Calculated properties

DFT-PBEsol gives Cs4SnTe2S2 in Cmm2 (remark: doubtful: the cell and its end members may not have kept one structure) an enthalpy of mixing ΔH_mix from the P-43m end members Cs4SnS4 and Cs4SnTe4 of 21.37 meV per atom.